First-principles data

Within r2SCAN+rVV10, the (011) surface of B<sub>2</sub>F<sub>4</sub> [No. 14] is found to have a surface energy of 0.14 J/m2.
Within r²SCAN, the (100) surface of Zn<sub>3</sub>BeSe<sub>4</sub> [No. 215] is found to have a surface energy of 0.66 J/m2.
Within r²SCAN, the (110) surface of Co<sub>3</sub>Al<sub>2</sub>Si [No. 123] is found to have a surface energy of 2.07 J/m2.
The (0001) surface plane of K₂O₈RbTbV₂ [P-3m1] was studied in r2SCAN+rVV10 (remark: may be polar), where its surface energy equals 0.90 J/m2.
Within r²SCAN, the (101) surface of Ba2Zn3In5 [Ibam] is found to have a surface energy of 0.69 J/m2.
Within r2SCAN+rVV10, the (113) surface of In<sub>5</sub>Te<sub>3</sub> [No. 63] (remark: perhaps lowered by a distortion) is found to have a surface energy of 0.32 J/m2.
Within r²SCAN, the (01-12) surface of Ca3Nb2O8 [R-3m] is found to have a surface energy of 0.80 J/m2.
The (111) surface of Ca<sub>3</sub>RhC<sub>4</sub> [No. 12] was studied in r²SCAN, where its surface energy equals 0.71 J/m2.
The (110) surface of Sc<sub>3</sub>TaCo<sub>4</sub> [No. 123] was studied in r²SCAN, where its surface energy equals 2.05 J/m2.
The (112) surface of Mg3HfIr4 [P4/mmm] was studied in r²SCAN, where its surface energy equals 2.10 J/m2.
Within r²SCAN, the (010) surface of Mg2HgTe3 [Cc] is found to have a surface energy of 0.26 J/m2.
The (210) surface of YbNi4Cd [F-43m] was studied in r²SCAN, where its surface energy equals 1.85 J/m2.
Within r2SCAN+rVV10, the (211) surface of YTe<sub>2</sub> [No. 129] is found to have a surface energy of 0.53 J/m2.
The (100) surface of calcium-ferrite-type CaGa<sub>2</sub>O<sub>4</sub> was studied in r2SCAN+rVV10, where its surface energy equals 1.55 J/m2.
Within r2SCAN+rVV10, the (010) surface of NaSn<sub>3</sub>Te<sub>4</sub> [No. 65] is found to have a surface energy of 0.32 J/m2.
The (10-1) surface of β′-MoO3 [P21/c] was studied in r²SCAN (remark: perhaps lowered by a distortion), where its surface energy equals 0.50 J/m2.